Computed values

Compound	Symmetry	System	Method	Remark	Result
InGaZnO4	No. 10	complex of a Sn-on-Ga substitution and an Al-on-Ga substitution, Ga and Zn ordered in rows, charge +1, atom: O with 1 Al at 1.83 Å, 1 Sn at 1.99 Å and 1 Zn at 2.03 Å, 1.8 Å from the defect	r2SCAN ΔSCF	such values missed their lab check	O 1s binding energy shift with respect to the corresponding site in the pristine bulk 0.73 eV; O 1s XPS chemical shift vs. the mean of all oxygen sites in the defect-free crystal 0.99 eV; initial-state contribution to the O 1s core-level shift relative to the same site in the perfect crystal 0.61 eV; core-hole screening component of the oxygen 1s XPS chemical shift vs. the same crystallographic site in the defect-free crystal 0.12 eV
monoclinic HfO2(001) slab supported on non-crystalline SiO2	-	O atom (bonded to 2 Hf at 2.05 to 2.09 Å and 1 La at 2.25 Å; bonded to the added La; 2.0 Å into the monoclinic HfO2 from the interface) at an O vacancy with 2 La in place of 2 Hf beside it (charge 0; 0.9 Å into the monoclinic HfO2 from the interface) in a stack	HSE06 ΔSCF	atoms' shifts narrowly missed their lab check; one small model of the interface; includes a wider rearrangement of the stack	E_B(O 1s, with defect) − E_B(O 1s, same atom without defect) -0.06 eV
2H-WSe2	-	complex of an O-on-Se substitution and an O-on-Se substitution, 2H polytype, at the measured lattice, charge 0, atom: O with 3 W at 2.07 Å and 1 O at 2.35 Å, part of the defect	r2SCAN ΔSCF	such values missed their lab check	O 1s core-level binding energy shift relative to substitutional O on the Se site in charge state 0 -0.03 eV; initial-state contribution to the O 1s core-level shift relative to substitutional O on the Se site in charge state 0 -0.08 eV; final-state contribution to the O 1s core-level shift relative to O on the Se site in charge state 0 0.05 eV
Si(111), with one CH3 on each top Si atom	-	O atom (in H2O, which has no bond to the surface; bonded to 2 H) of reacted H2O2 (split into H2O (with no bond to the surface) and O (on Si)), coverage 0.87 per nm²	HSE06 ΔSCF on r2SCAN+rVV10 geometries	not checked against measurements; other products may be lower; less sure, as electrons probably drifted into a level that the hole pulls down	O 1s CLS vs. gaseous H2O2 (O site bonded to H and O) -2.91 eV
HfZrO4	Pc	N on O's site, polar orthorhombic phase, Hf and Zr in alternate (001) planes, charge -1, on the O site with 2 Hf at 2.12 to 2.24 Å and 2 Zr at 2.15 to 2.26 Å, atom: O with 2 Hf at 2.10 to 2.12 Å and 1 Zr at 2.14 Å, 4.2 Å from the defect	HSE06 ΔSCF on r2SCAN geometries	such values missed their lab check	O 1s binding energy shift with respect to the corresponding site in the pristine bulk -0.29 eV; O 1s XPS chemical shift vs. the mean of all oxygen sites in the defect-free crystal -0.53 eV
SiO2 on 4H-SiC(0001) and (000-1)	-	O atom (bonded to 1 H at 0.96 Å and 1 Si at 1.60 Å with an angle of 120°; 3.3 Å into the amorphous SiO2 from the interface at the Si face (0001) of 4H-SiC) in a stack	r2SCAN ΔSCF on HSE06 geometries	atoms' shifts narrowly missed their lab check; one small model of the interface	E_B − ⟨E_B⟩ for O 1s (average taken inside the amorphous SiO2) -0.43 eV
m-HfO2	-	Hf monovacancy, charge -4, atom: O with 2 Hf at 1.93 to 1.99 Å, 2.1 Å from the defect	r2SCAN ΔSCF	such values missed their lab check	O 1s binding energy shift with respect to the corresponding site in the pristine bulk -1.80 eV; O 1s XPS chemical shift vs. the mean of all oxygen sites in the defect-free crystal -2.05 eV; initial-state contribution to the O 1s core-level shift relative to the same site in the perfect crystal -1.68 eV; core-hole screening component of the oxygen 1s XPS chemical shift vs. the same crystallographic site in the defect-free crystal -0.12 eV
amorphous In-Zn oxide (In:Zn = 1:5)	-	O atom (neighbours Zn at 1.97 Å (which has 4 O), Zn at 2.04 Å (4 O), Zn at 2.11 Å (4 O), In at 2.11 Å (5 O)), defect-free, quenched sample 2	LAK ΔSCF on r2SCAN geometries	not checked against measurements; a learned potential made the glass	ΔBE(O 1s) relative to the O mean in the defect-free film 0.59 eV